First-principles data

At the AM05 level, the point defect Cu_i^{×} in monoclinic tungsten diphosphide (36-atom cell, P-rich) (remark: doubtful: it includes the strain energy of another functional's geometry) shows an energy of formation of 1.81 eV.
At the LDA level, the point defect Zn_Sn^{×} (9-fold site) in Co2ZnSn4 (R-3m) (28-atom cell, from the pure elements) (remark: doubtful: it includes the strain energy of another functional's geometry) shows an energy of formation of 0.91 eV.
At the rVV10 level, the point defect Mg_Cd^{×} in MgCd2SnO4 (Amm2) (32-atom cell, from the pure elements) (remark: doubtful: a label or description may not fit the structure that was computed) shows an energy of formation of -3.01 eV.
At the GGA-PBEsol level, the point defect V_Au^{×} (next to 5 Au and 7 Cu) in Au5Cu7 (C2/m) (36-atom cell, Cu-rich) shows an energy of formation of 1.10 eV.
At the r2SCAN+D3(BJ)-ATM level, the point defect V_Cu^{×} in CuGeF6 (P-1) (32-atom cell, from the pure elements) shows an energy of formation of 5.33 eV.
At the PET-OMat-S (machine-learned potential) level, the point defect V_Al^{×} (site 1 of 3) in Ga2Al3P4As (Imm2) (30-atom cell, from the pure elements) shows an energy of formation of 4.31 eV.
At the r²SCAN level, the point defect Sn_i^{×} in Pb3SnS4 (Pmm2) (32-atom cell, from the pure elements) shows an energy of formation of 2.31 eV.
According to LDA, the point defect V_In^{×} (site 2 of 4) in In6NAs5 (Cm) (36-atom cell, from the pure elements) (remark: doubtful: it includes the strain energy of another functional's geometry) has an energy of formation of 3.32 eV.
At the SevenNet-0 (machine-learned potential) level, a neutral Si vacancy in Zr2MoSi2 (P4/mbm) (30-atom cell, from the pure elements) shows an energy of formation of 2.84 eV.
At the LAK level, the point defect V_C^{×} in W2Cr2CN3 (P-6m2) (32-atom cell, from the pure elements) (remark: doubtful: it includes the strain energy of another functional's geometry) shows an energy of formation of 0.19 eV.
According to PET-OMat-S (machine-learned potential), the point defect v_Si^{×} in Ti3VSi2Ge2 (Pmmm) (32-atom cell, from the pure elements) has an energy of formation of 1.59 eV.
According to r2SCAN+SOC, the point defect B_i^{×} in Y3GeTe2 (P-3m1) (24-atom cell, from the pure elements) has an energy of formation of 2.81 eV.
According to r2SCAN+rVV10, the point defect V_C^{×} (site 4 of 4) in AgC4NH3I (P-1) (60-atom cell, from the pure elements) (remark: doubtful: it includes the strain energy of another functional's geometry) has an energy of formation of 3.39 eV.
At the HSE level, the point defect V_O^{×} (next to 4 Cd) in CdZnO2 (P-4m2) (32-atom cell, from the pure elements) (remark: doubtful: it includes the strain energy of another functional's geometry) shows an energy of formation of 2.32 eV.
At the vdW-DF-cx level, a neutral As-on-Ga antisite (site 2 of 4) in In2Ga4As5Sb (Pm) (24-atom cell, from the pure elements) (remark: doubtful: it includes the strain energy of another functional's geometry) shows an energy of formation of 1.89 eV.
According to LDA, a neutral Cu interstitial in CdHg2S3 (C2) (24-atom cell, from the pure elements) (remark: doubtful: it includes the strain energy of another functional's geometry) has an energy of formation of 0.99 eV.